Computed values

crystal	case	functional	remark	result
the reaction NH3* → NH2* + H* on Mo(110) precovered with 1.1 PhEt per nm²	1.75 nm² cell, PhEt: ethylbenzene	harmonic transition-state theory on rev-vdW-DF2	this method missed its lab check on clean surfaces' barriers; any barrier to entering the layer is left out	log10 of the reactive sticking coefficient at 300 °C, neglecting site blocking by the layer -0.3
HCOOH* → COOH* + H* on EtCp-precovered Ru(0001) (1.9 EtCp/nm²)	slab area 1.59 × 10⁻¹⁴ cm² per cell	harmonic transition-state theory on rev-vdW-DF2	this method missed its lab check on clean surfaces' barriers; any barrier to entering the layer is left out	log10 of the reactive sticking coefficient at 300 °C, neglecting site blocking by the layer -0.2
Me-amd ligand loss from AlH₂(Me-amd)* to give AlH₂* and Me-amd* on the (111) surface of rhodium	Me-amd: N,N'-dimethylacetamidinate	harmonic transition-state theory on r2SCAN+rVV10//rev-vdW-DF2	the same calculation in rev-vdW-DF2 missed its lab check on barriers; the slab's lower magnetic state isn't used	log10 of the reactive sticking coefficient at 300 °C 0.0